First-principles data

Compound & Case & Method & Remark & Result \\
\hline
second transition state for cleavage of the Si–Sn bond in the SiGeSn cluster model SiH$_2$(OH)-SnH$_3$ by OH⁻ in water & 3 further explicit waters, etchant at 1 mol/L, associative path; at this point: Si-Sn breaks & ωB97M-V/SMD//B3LYP-D4 & - & Si-Sn Wiberg bond order (bond to the leaving group) 0.71; intrinsic atomic orbital charge on the central Si 1.02 e; intrinsic atomic orbital charge on the leaving Sn 0.19 e \\
m-Hf$_{0.5}$Zr$_{0.5}$O$_2$ (-101) slab in vacuum (P21/c, 8 cation layers) & Hf and Zr ordered on alternate planes, 1 peroxide-forming O added to each side of the 35 Å² slab cell & r²SCAN+rVV10 & not checked against measurements; the k-mesh can miss a band edge & ionisation energy (face with the higher vacuum level) 7.30 eV; ionisation energy (face with the lower vacuum level) 6.13 eV; electron affinity (face with the higher vacuum level) 3.88 eV; electron affinity (face with the lower vacuum level) 2.71 eV; calculated band gap (counting any surface states) 3.42 eV \\
low-density a-InGaZnO$_4$ model with ρ = 4.75 g·cm⁻³ & O atom (bonded to 1 Ga and 2 Zn; 3.26 Å from the defect) at an O vacancy holding one H (charge -1; as H on metal; the missing O was bonded to 1 In, 1 Ga and 1 Zn; nearest metals In at 2.0 Å, Zn at 2.0 Å, Ga at 2.0 Å, Ga at 3.0 Å and Zn at 3.7 Å) & DFT (r2SCAN) & not checked against measurements; a learned potential made the glass; it may ionize in a larger cell; metals trap two of the electrons, and in HSE06 such forms are almost never as stable as charge +1; without the cell's charged background, about 0.2 eV higher per unit of positive charge; with the core hole its sign may differ & initial-state O 1s binding-energy shift (relative to its element's mean in the defect-free film) -0.15 eV; initial-state O 1s binding-energy shift (relative to the same atom without the defect) 0.03 eV \\
the gas-phase dissociation iPr-fmd → (CH3)2CHNCNCH(CH3)2 + H & parent molecule: the neutral radical of the N,N'-diisopropylformamidinato ligand & B2GP-PLYP-D3(BJ)//ωB97X-D3(BJ) & not checked against measurements & bond dissociation energy at 0 K 1.22 eV \\
indium zinc oxide (amorphous, 5 In per 1 Zn) & Zn atom (bonded to 4 O; 3.19 Å from the defect) at an O vacancy holding two H (charge +2; as one H on metal and a hydroxyl; the missing O was bonded to 4 In and 1 Zn; nearest metals Zn at 2.0 Å, In at 2.3 Å, In at 2.6 Å, In at 2.7 Å and In at 2.8 Å) & DFT (r2SCAN) & not checked against measurements; a learned potential made the glass; without the cell's charged background, about 0.2 eV higher per unit of positive charge; with the core hole its sign may differ & initial-state Zn 1s binding-energy shift (relative to its element's mean in the defect-free film) 0.25 eV; initial-state Zn 1s binding-energy shift (relative to the same atom without the defect) 0.07 eV \\
180° domain wall on the (100) plane of Pca2_1 Hf$_{0.5}$Zr$_{0.5}$O$_2$ & with the tetragonal pattern kept and the polar layers shifted by half a cell, cations ordered in planes that alternate along c, at -2% biaxial strain across the polar axis & r²SCAN+rVV10 & - & mean bond length of Hf (inside a domain) 2.126 Å; mean bond length of Zr (inside a domain) 2.142 Å; mean bond length of Hf (at the wall) 2.163 Å; mean bond length of Zr (at the wall) 2.177 Å; mean bond length of Hf (at the moving wall's transition state) 2.178 Å; mean bond length of Zr (at the moving wall's transition state) 2.187 Å \\
CH$_3$C(CH)CHC(C)CH$_2$ adsorbate on Ru(10-15) & - & r²SCAN+rVV10//rev-vdW-DF2 & the same calculation in rev-vdW-DF2 missed its lab check & formation energy (against CH4(g) and H2(g)) 5.20 eV \\
amorphous Si3N4 with 4.3 NH2 and 4.3 NH per nm² & reaction Ta(NtBu)(NMe2)3 → TaC10H27N4* (in which the surface's N-Si bond parts; Ta(NtBu)(NMe2)3 = (tert-butylimido)tris(dimethylamido)tantalum), 1.16 nm² cell, gas at 10 Pa & transition-state theory on optB88-vdW//r²SCAN+rVV10 & r2SCAN+rVV10 missed its lab check on sticking probabilities; crowded by its periodic images; its edge-sharing tetrahedra may be unusually reactive; one patch of a glass that a learned potential made; other bonds change too; the product can fall back, so it assumes a further step that takes 1 s; the slab has a lower form; with estimated vibrations & log10 of the net rate per site in s⁻¹, ignoring competing reactions (150 °C) -4.0; log10 of the net rate per site in s⁻¹, ignoring competing reactions (250 °C) -3.9; log10 of the net rate per site in s⁻¹, ignoring competing reactions (350 °C) -4.0; log10 of the net rate per site in s⁻¹, ignoring competing reactions (450 °C) -5.1 \\